{"compound": "SnS (stannous sulfide)", "system": "nanosheet", "method": "SCAN", "ionization potential [eV]": 4.59}
{"compound": "InGa5Te6", "system": "sheet, -2.4% biaxial strain in its plane", "method": "LDA", "ionization potential [eV]": 4.87}
{"compound": "BeSiCTe", "system": "nanosheet", "method": "PBE+D3(BJ)", "remark": "doubtful", "ionization potential [eV]": 4.50}
{"compound": "PbMnCl2I2", "system": "sheet, +4.8% biaxial strain in its plane", "method": "HSE03", "ionization potential [eV]": 6.85}
{"compound": "SnPtSe2S2", "system": "sheet", "method": "PBEsol", "ionization potential [eV]": 5.42}
{"compound": "HfO2 (hafnium(IV) oxide)", "system": "nanosheet", "method": "HSE06", "ionization potential [eV]": 9.04}
{"compound": "Sb2Se3 (diantimony triselenide)", "system": "nanosheet, at the lattice parameters of Sb2S3", "method": "LAK", "ionization potential [eV]": 5.08}
{"compound": "InGaTe2", "system": "nanosheet", "method": "PBE", "remark": "doubtful", "ionization potential [eV]": 5.41}
{"compound": "TiS2", "system": "sheet", "method": "HSE06", "ionization potential [eV]": 6.01}
{"compound": "WMoS4", "system": "nanosheet", "method": "r2SCAN+rVV10", "ionization potential [eV]": 6.07}
{"compound": "Hf2Pt2Se3S5", "system": "sheet, +3% biaxial strain in its plane", "method": "PBEsol", "ionization potential [eV]": 5.92}
{"compound": "Ti2S3Se", "system": "nanosheet", "method": "PBEsol", "ionization potential [eV]": 6.23}